Calculated properties

GGA-PBEsol gives Ta2OsAl3 [P63/mmc] an average volume per atom of 15 Å^3/atom.
r2SCAN+rVV10 gives Fr4Pd [Cmcm] a formation energy of 0.1 eV atom⁻¹.